Within r2SCAN + a Boltzmann size-effect model, SrCu2Si2 (I4/mmm) ((100) top surface, current along [010], single crystal with fully diffuse surfaces) (remark: not checked against measurements; its bulk resistivity comes from a calculation that missed its lab check) is found to have an electrical resistivity at T = 295 K for a square cross-section interconnect line with 5 nm width of 42.5 μΩ-cm, an electrical resistivity at T = 295 K for a square cross-section interconnect line with 10 nm width of 26.6 μΩ-cm and an electrical resistivity at T = 295 K for a square cross-section interconnect line with 20 nm width of 18.6 μΩ-cm.

an O dangling bond (backed by one Si) with F in place of the O near the interface of SiO2 on Si(001) (4.0 Å deep in a-SiO2, measured from interface 1) was studied in HSE06 (remark: one site in one model), where its M_tot (spin) for charge state 0 equals 0.00 μB, its nearest-neighbour distance of the F atom (F–Si), q = 0 equals 1.573 Å and its intrinsic atomic orbital (IAO) partial charge of F in charge state 0 equals -0.54 e.

the reaction AlCl3F* → AlCl2F* + Cl* on Al-terminated Al3Ta(110) was studied in optB88-vdW//rev-vdW-DF2 (remark: this method puts whole depositions too far uphill), where its energy of reaction with all species adsorbed separately equals -0.12 eV.

Within B2GP-PLYP-D3(BJ)//ωB97X-D3(BJ), the gas-phase dissociation SiH2(NEt2) → SiH(NEt2) + H (remark: not checked against measurements) is found to have a bond dissociation energy at 0 K of 2.12 eV.

Within rev-vdW-DF2, SiH2Br* → SiH2* + Br* on the Si/Ti-terminated C54-TiSi2(131) surface (lattice parameters a < b < c) is found to have a Si-Br bond length in the transition state (breaking bond) of 2.83 Å, an abs(ν_imag) at the TS, rigid slab of 69 cm⁻¹, a net adsorbate charge at the transition state from Bader analysis of -0.76 e and a ZPVE correction to the forward barrier height of -0.01 eV.

Within HISS, an As dangling bond (backed by one As, one Ga and one In) with added F near the interface of Al2O3 on As-terminated In0.5Ga0.5As(001) (in In0.5Ga0.5As, 1.3 Å from the lower As-terminated In0.5Ga0.5As(001)/Al2O3 interface (no. 2)) (remark: one site in one model; the site was built around H, so may be tight; a lower structure may be missing; the passivant doesn't stay bonded at the defect; the defect moves or rebonds away from this site; not checked against measurements) is found to have an energy released on binding a free F atom, with the defect in charge state -1 both before and after of 4.09 eV, a fluorine binding energy referenced to the isolated atom (Fermi energy at the center of the In0.5Ga0.5As bandgap, positive if favorable) of 4.09 eV and an Eb vs. free F atom (EF = Ec of In0.5Ga0.5As, > 0 if bound) of 4.50 eV.

A Ga atom (bonded to 5 O; 3.05 Å from the defect) at interstitial H (charge -1; as a hydroxyl; nearest metals In at 2.4 Å, In at 2.6 Å, In at 2.7 Å, In at 2.8 Å and Ga at 3.1 Å) in amorphous In-Ga oxide (In:Ga = 2:1) was studied in HSE06 on r2SCAN geometries (remark: such values missed their lab check; a learned potential made the glass; metals trap two of the electrons, and in HSE06 such forms are almost never as stable as charge +1), where its ⁷¹Ga NMR quadrupolar coupling parameter C_Q equals 16.0 MHz.

Within ωB97M-V//PBE0-D3(BJ), the gas-phase reaction TaMe5 + H2O → TaMe4(OH) + CH4 (remark: not checked against measurements) is found to have a reaction enthalpy ΔHr at T = 298 K of -171.0 kJ mol⁻¹, a Gibbs energy change on reaction at 298 K and 1 bar of -173 kJ mol⁻¹, a Gibbs energy change on reaction at 500 K and 1 bar of -173 kJ mol⁻¹ and a Gibbs energy change on reaction at 700 K and 1 bar of -173 kJ mol⁻¹.

Within PBEsol, the bcc Nb Σ3[1-10](110)/(114) ATGB (remark: the same calculation in r2SCAN missed its lab check) is found to have an excess energy of the grain boundary per unit area of 1.141 J/m^2.

the gas-phase ion-pair formation e⁻ + InMe(Me-amd) → In(Me-amd)⁺ + CH3⁻ + e⁻ (Me-amd: N,N'-dimethylacetamidinato) was studied in B2GP-PLYP-D3(BJ)//ωB97X-D3(BJ) (remark: not checked against measurements), where its 0 K thermochemical threshold energy equals 7.91 eV.

Within r2SCAN+rVV10//rev-vdW-DF2, CHCHCHCCCO(a) → CHCHCHCC(a) + CO(a) on the ruthenium (10-11) surface (remark: the same calculation in rev-vdW-DF2 missed its lab check) is found to have an Ea from the adsorbed reactant of 0.39 eV.

Within ωB97M-V//ωB97X-D3(BJ), the reaction SiHBr(g) + e⁻ → SiH⁺(g) + Br(g) + 2e⁻ (remark: not checked against measurements) is found to have a 0 K thermochemical threshold energy of 11.48 eV.